Calculations on a Sc-on-Ba antisite (ScBa) in Ag1 Ba1 S3 Sc1 [Pnma] (in the growth that favours it most) with r²SCAN with HSE06 band edges (remark: further charges may be stable) yield a formation energy with the Fermi level at midgap of 1.70 eV. With HSE06, we obtain for C on O's site next to Mg on Si's site in α-quartz SiO2 [P3221] (remark: C_O–Mg_Si(+2) has rearranged away from the named sites; C_O–Mg_Si(+2) may not be converged; the host may rearrange around Mg_Si(+1); a lower state of Mg_Si(+1) may be missing) a pairing energy (Fermi level at the valence band maximum, energy released on pairing) of 7.52 eV. With r2SCAN, we obtain for a neutral Mg monovacancy (VMg) in ordered MgSe$_{0.8}$S$_{0.2}$ [Immm] (site 2a at 0 0 0, Mg-rich) a formation energy of 4.73 eV. With r²SCAN with HSE06 band edges, we obtain for Na on Ba's site in NaBa3TaO6 [R-3c] an emission FWHM at 300 K for electron capture in charge state 0 of 0.65 eV.